| crystal | case | method | remark | length of the Si–I bond in the adsorbed state [Å] |
|---|---|---|---|---|
| SiH2I on F-precovered (12.3 F/nm²) Ru/Si-terminated CsCl-type RuSi(110) | slab area 0.97 × 10⁻¹⁴ cm² per cell | rev-vdW-DF2 | the surface itself rearranges; the layer rearranges into a lower form than its reference; an adsorbed state may be short-lived; the layer has a lower arrangement that the search missed; may include a further rebuilding of the surface | 2.71 |